Simulation summary

compound & symmetry & system & theory & remark & result \\
\hline
dissociative attachment of a free electron to MoOCl$_{4}$ (gas phase, products MoCl$_{4}$⁻ and O) & - & - & ωB97M-V//ωB97X-D3(BJ) & not checked against measurements; unsure, as CCSD(T) disagrees & 0 K thermochemical threshold energy 1.41 eV \\
polar orthorhombic (Pca21) ZrO2 with Pr on 6.25% of the cation sites and compensating vacancies on 1.56% of the O sites & - & stress-free, one quasi-random Zr30Pr2O63 cell, single domain, axis 1 the long one and 3 along the polarization as counted from fluorite & LDA & not checked against measurements & e33 -1.88 C m⁻²; e31 -1.02 C m⁻²; e32 -1.74 C m⁻²; e15 -0.15 C m⁻²; e24 0.76 C m⁻² \\
zirconium trialuminide & Pm$\bar{3}$m & Zr$_\text{Al}$ defect & RPBE + dilute-defect thermodynamics & not checked against measurements & effective energy of formation of the defect at low temperature, stoichiometric crystal 0.80 eV \\
CH$_{3}$CH$_{2}$CH$_{2}$CH$_{2}$(a) → CH$_{3}$CH$_{2}$CH$_{2}$CH(a) + H(a) on the Si-terminated (111) face of CoSi$_{2}$ & - & - & harmonic transition-state theory on optB88-vdW//rev-vdW-DF2 & the same calculation in rev-vdW-DF2 missed its lab check on barriers & log10 of the forward rate coefficient in s⁻¹ at 200 °C 6.4; log10 of the forward rate coefficient in s⁻¹ at 300 °C 7.5; log10 of the forward rate coefficient in s⁻¹ at 400 °C 8.2; lg(k$_{rev}$/s⁻¹) at 300 °C, site-normalised, unit coverages 9.7 \\
indium antimonide & F$\bar{4}$3m & inclusion of four hexagonally stacked layers on (111), upper and lower faces combined & HSE06 on r2SCAN geometries & the cell has little or no gap & −eΔφ across the fault, going toward the cation face (φ = electrostatic potential) 0.004 eV \\
silicon & - & Ga$_\text{Si}$-Pt$_\text{Si}$, total magnetic moment 0 μB for q = +1 and 1 μB for q = 0 & HSE06 & such energies were too low in their lab check & vertical luminescence energy for conduction-band electron capture, initial defect charge +1 0.56 eV; optical ionization energy (vertical) for electron detrapping from charge 0 0.85 eV; vertical luminescence energy for valence-band hole capture, initial defect charge 0 0.29 eV; vertical valence-band-to-defect transition energy, initial charge +1 0.58 eV \\
intermediate in the aqueous cleavage of the In-P bond of In(OH)2(H2O)-PH2 (a cluster model of InP) by acid hydrolysis with H3O⁺ & - & 3 further explicit waters, etchant at 1 mol/L, hydrolysis; at this point: with the bond whole and no new group other than water on the metal & B3LYP-D4/C-PCM & - & d(In–P) for the bond to the leaving group 2.600 angstrom \\
amorphous Si$_{3}$N$_{4}$ surface with 4.3 NH$_{2}$ nm⁻² and 4.3 NH nm⁻² & - & (cyclopentadienyl)tris(dimethylamido)hafnium adsorbed on a full inhibitor layer of benzotriazole (bound by benzotriazole + NH2* → C6H4N3* + NH3; 3.4 per nm²), A = 1.16 nm², P = 10 Pa & transition-state theory on HSE06-D3(BJ)//r2SCAN+rVV10 & not checked against measurements; one patch of a glass that a learned potential made; the slab has a lower form; with estimated vibrations & log₁₀ of the equilibrium fractional surface coverage of the undissociated molecule at 250 °C, reactions excluded -8.3 \\
[RuF(H2O)5]²⁺(aq) & - & octahedral, spin multiplicity 2 & ωB97M-V/SMD//B3LYP-D4 with no outer waters & - & bond order between ruthenium and fluorine from Wiberg analysis 0.55; lowest Ru–OH2 Wiberg bond index 0.33; maximum Ru–OH₂ Wiberg bond index 0.39 \\
bare W(110) slab & - & O atom (bonded to H and C, and to W of the surface; donating an H bond to O) of intact adsorbed acetylacetone (enol), surface coverage 0.88 nm⁻² & RPBE ΔSCF on r2SCAN+rVV10 geometries & not checked against measurements & core-level O 1s binding-energy shift (relative to O bonded to H and C in gaseous Hacac, after adding the adsorbate-free surface's work function) -1.08 eV \\
ring opening of adsorbed cyclo[CCH(O)CH$_{2}$CH$_{2}$CCHCH$_{2}$CH] to CCHCH$_{2}$CHCCH$_{2}$CH$_{2}$CHO* on Ru(0001) & - & - & harmonic transition-state theory on r2SCAN+rVV10//rev-vdW-DF2 & the same calculation in rev-vdW-DF2 missed its lab check on barriers & log10 of the forward rate coefficient in s⁻¹ at 200 °C 9.2; log10 of the forward rate coefficient in s⁻¹ at 300 °C 10.0; log10 of the forward rate coefficient in s⁻¹ at 400 °C 10.5; log10(k_−1/s⁻¹), reverse step, T = 300 °C 1.5 \\
adsorbate-free Pt(111) & - & one impact of a neutral 4 eV Xe atom, 45° off normal, 0 K slab, initial line of flight 1.40 and 1.12 Å from two Pt atoms of the top layer, depth z positive into the slab from the outermost host atom & r2SCAN molecular dynamics & one trajectory, not a mean & depth of the incident particle at 1.3 fs -4.32 angstrom; depth of the incident particle at 27.2 fs -3.86 angstrom; depth of the incident particle at 53.7 fs -3.40 angstrom; depth of the incident particle at 80.2 fs -2.93 angstrom; depth of the incident particle at 107.4 fs -2.48 angstrom; depth of the incident particle at 136.8 fs -2.10 angstrom \\
bixbyite indium(III) oxide & Ia$\bar{3}$ & Cr$_\text{In}$ defect, lowest-energy structure taken separately for each charge & r²SCAN & the supercell may bias an open shell's anisotropy; not checked against measurements & strain derivative of the formation energy in charge state 0 under tensile biaxial strain in the (001) plane 89 meV/%; minimum ∂E$_{form}$/∂ε over orientations, uniaxial tension along [110] with lateral relaxation, charge state 0 27 meV/%; strain derivative of the defect formation energy for uniaxial stress along [110] (tensile strain positive), charge state 0, maximum over defect orientations 34 meV/% \\
sapphire (aluminum oxide) & - & H$_\text{O}$ defect, charge state +1, free-carrier scattering neglected, directionally averaged & PBEsol (partly with r2SCAN force constants) + T-matrix and Boltzmann transport & the same calculation in r2SCAN missed its lab check on dopants that give free carriers; the defect's scattering is probably a little low & lattice thermal conductivity (LTC) with 1 × 10^17 defects/cm^3 at room temperature 36.5 W m-1 K-1; κ$_{L}$ at room temperature with 1 × 10¹⁸ defects/cm³ 36.4 W m-1 K-1; phonon contribution to the thermal conductivity at room temperature with 1 × 10¹⁹ defects per cm³ 36.1 W m-1 K-1; lattice heat conductivity for 1 × 10²⁰ defects per cubic centimetre at room temperature 33.3 W m-1 K-1; k$_{L}$ (300 K, defect conc. 1e21 cm⁻³) 22.6 W m-1 K-1 \\
dimer-reconstructed Ge(100)-(2×1) surface with each dimer atom capped by one Cl & - & etch step H(g) → H (on its neighbour Ge), with the surface's Ge-Ge parted (the first reaction of H• near the Ge-Ge back bond of (*Ge)2GeCl2; once the site has reacted with 1 Cl2), 1.28 nm² surface cell & HSE06-D3(BJ)//r2SCAN+rVV10 & not checked against measurements; includes the strain of a crowded layer & adsorption energy before reaction (negative if bound) -0.02 eV; energy of the product relative to the separated reactants -0.97 eV \\
hydroxylated anatase TiO2(001), with 4.7 terminal OH per nm² & - & reaction (O)2TiCl2* + H2O → (O)2TiCl(OH)* + HCl (co-reactant's ligand exchange; following O-H* + TiCl4 → O-TiCl3* + HCl and then O-H* + O-TiCl3* → (O)2TiCl2* + HCl; the grafted Ti is bonded to two O of the surface), 1.28 nm² cell & ωB97M-V//r2SCAN+rVV10 & r2SCAN+rVV10 missed its lab check on barriers & ΔE‡ (from the adsorbed state) 0.71 eV; transition state energy with respect to the isolated reactants 0.08 eV; ΔE‡_rev (adsorbed products) 0.17 eV; ΔE‡_overall, largest rise from any state to a subsequent one, desorption step included 0.81 eV \\
Mo(N(CH3)2)4 adsorbed on Mo(110) precovered with 9.1 NH per nm² & - & surface cell area 1.75 nm² & optB88-vdW//rev-vdW-DF2 & the same calculation in rev-vdW-DF2 missed its lab check on clean surfaces; the layer rearranges into a higher form than its reference, and a lower one may exist; an adsorbed state may be short-lived & E$_{ads}$ − E$_{ads}$(clean surface), positive if weaker 2.70 eV \\
gas-phase reaction Ru(dmbd)(CO)2 + Si(OH)(NH2)3 → RuH(OSi(NH2)3)(dmbd)(CO)2 & - & second reactant: a molecular model of a silanol on nitride; surface modeled: silicon nitride; dmbd: 2,3-dimethylbutadiene & PBE0-D3(BJ)//ωB97X-D3(BJ) & not checked against measurements; part of the path wasn't followed, so the barrier may be higher & ΔH‡ (298 K, singlet path, vs. separated reactants) 82.7 kJ/mol \\
beta-gallium(III) oxide & - & interstitial nickel diffusion, path: the lowest for long-range travel along one line, charge +2 & HSE06 & a rival form or path lies close; the supercell may bias an open shell's anisotropy; not checked against measurements & lowest eigenvalue of the saddle-point elastic dipole tensor relative to the orientation-averaged ground state (positive for lattice expansion) -15.6 eV; ΔP$_{2}$ (ΔP$_{1}$ ≤ ΔP$_{2}$ ≤ ΔP$_{3}$), principal values of the saddle-point elastic dipole minus the orientation-averaged ground-state dipole, positive = expansive -6.3 eV; largest eigenvalue of ΔP$_{ij}$ = P$_{ij}$(saddle) − ⟨P$_{ij}$(ground state)⟩ averaged over orientations (positive for lattice expansion) 5.4 eV \\
dinickel silicide & Pnma & H trapped at a vacancy of Ni, lowest in energy of the symmetry-distinct Ni sites, H coordination: 2 Ni + 1 Si & r²SCAN & - & energy quantum of the softest of the three localised hydrogen vibrations with the host held fixed 44 meV; energy quantum of the second-highest of the three localised hydrogen vibrations with the host held fixed 151 meV; highest of the three localised-mode energies of hydrogen (frozen host) 158 meV \\
reduced-density amorphous InGaZnO$_{4}$ (ρ = 5.53 g cm⁻³) & - & In atom (neighbours O at 2.01, 2.14 and 2.23 Å; nearest metal Zn at 2.61 Å; 2.96 Å from the defect) with the most spin in its sphere at an O vacancy holding one H (charge 0; as H on metal; the missing O was bonded to 3 In and 1 Ga; nearest metals Ga at 1.9 Å, In at 2.6 Å, In at 2.6 Å, In at 3.2 Å and Ga at 3.2 Å) & r²SCAN & a learned potential made the glass; this form is never the stable one in HSE06 & s contribution to the local spin moment in the PAW sphere 0.143 electrons; atomic p spin population (PAW sphere) 0.095 electrons; on-site d spin population (PAW sphere) 0.001 electrons \\
the gas-phase reaction HfCl4 + cyclo[OSiH2OSiH2] → Hf(OSiH2OSiH2Cl)Cl3 & - & second reactant: a molecular model of a siloxane ring of two Si; surface modeled: silica & transition-state theory with Eckart tunneling on ωB97M-V//ωB97X-D3(BJ) & not checked against measurements; overstated, as the saddle lies below the reactants & log₁₀ reaction probability per collision (100 °C, high-pressure limit) 0.0; log₁₀ reaction probability per collision (200 °C, high-pressure limit) -0.1; log₁₀ reaction probability per collision (300 °C, high-pressure limit) -0.5; log₁₀ reaction probability per collision (400 °C, high-pressure limit) -1.0 \\
CH$_{3}$N(CH$_{3}$)CH$_{2}$CHN(CH$_{3}$)CH$_{3}$(a) → CH$_{3}$N(CH$_{3}$)CH$_{2}$CHN(CH$_{2}$)CH$_{3}$(a) + H(a) on the Si-terminated (111) face of NiSi$_{2}$ & - & - & optB88-vdW//rev-vdW-DF2 & the same calculation in rev-vdW-DF2 missed its lab check & E$_{TS}$ − E$_{IS}$, with the adsorbed reactant as initial state 1.07 eV \\
an isolated pair of neutral C and Rb atoms & - & lowest electronic state found, relative to the separate atoms & scalar-relativistic r2SCAN & not checked against measurements & energy relative to the separated atoms at R = 0.125 Å 10427.3 eV; energy relative to the separated atoms at R = 0.15 Å 7516.7 eV; energy relative to the separated atoms at R = 0.2 Å 4342.5 eV; energy relative to the separated atoms at R = 0.25 Å 2802.0 eV; energy relative to the separated atoms at R = 0.3 Å 1913.3 eV; energy relative to the separated atoms at R = 0.35 Å 1322.3 eV \\